1. Hf at the (11-21)[1-100] symmetric tilt grain boundary of hcp Ru, substituting for Ru 1.9 Å from the boundary plane, one solute atom per 0.84 nm²: DFT-r2SCAN (remark: this method missed its lab check) segregation energy from substitutional solution in bulk ruthenium (negative when the solute is bound) -0.31 eV